1. RuPI [P-6m2]: optB88-vdW formation enthalpy 0.11 eV/atom
2. Cu4C2N3F3 [P-62m]: PBE+D3(BJ) formation enthalpy 0.36 eV/atom
3. Ca3AsBr3 [Pm-3m]: DFT (PBEsol) formation enthalpy -1.89 eV/atom
4. InGaNAs [R3m]: AM05 formation enthalpy -0.05 eV/atom
5. Ta2W3CrC6 [Cm]: PET-OMat-S (machine-learned potential) formation enthalpy -0.15 eV/atom
6. W3Zr2Si4 [C2/m]: DFT (PBE) (remark: doubtful: it includes the strain energy of another functional's geometry) formation enthalpy -0.01 eV/atom
7. WMo3Te8 [Pm]: DFT-LDA (remark: doubtful: it includes the strain energy of another functional's geometry) formation enthalpy -0.23 eV/atom
8. Cd4Se3Te [P3m1]: r2SCAN meta-GGA formation enthalpy -0.69 eV/atom
9. HfSnS4 [Pc]: PW91 (remark: doubtful: it includes the strain energy of another functional's geometry) formation enthalpy -0.83 eV/atom
10. WTaSeTe3 [P3m1]: DFT (PBE) (remark: doubtful: it includes the strain energy of another functional's geometry) formation enthalpy -0.34 eV/atom
11. WMoO6 [P21/m]: r2SCAN meta-GGA (remark: doubtful: it includes the strain energy of another functional's geometry) formation enthalpy -2.17 eV/atom
12. HfTi2VSi4 [Pmm2]: LAK (remark: doubtful: it includes the strain energy of another functional's geometry) formation enthalpy -0.35 eV/atom
13. Rb2CoAs2O7 [P-421m]: PBE+U formation enthalpy -1.88 eV/atom
14. CaZnO2 [I41/amd]: optB88-vdW formation enthalpy -2.63 eV/atom
15. AlB4As5 [R3m]: DFT (PBE) (remark: doubtful: it includes the strain energy of another functional's geometry) formation enthalpy 0.04 eV/atom
16. AlIn3Sb2As2 [Pm]: PET-OMAD-S (machine-learned potential) formation enthalpy -0.15 eV/atom